Calculated properties

We ran time-dependent LDA on RaBeCl4 [I41/a] and found that its TDDFT principal electron energy-loss peak position is 22.7 eV.
When Mo2BC [Cmcm] is calculated with time-dependent r²SCAN, the TDDFT principal electron energy-loss peak position is 26.7 eV.
When cubic radium magnesium chloride Ra₂MgCl₆ [#225] is calculated with time-dependent LDA, the TDDFT principal electron energy-loss peak position is 23.0 eV.
We ran time-dependent LDA on tetragonal europium zinc chloride EuZnCl₄ [#88] and found that its TDDFT principal electron energy-loss peak position is 22.0 eV.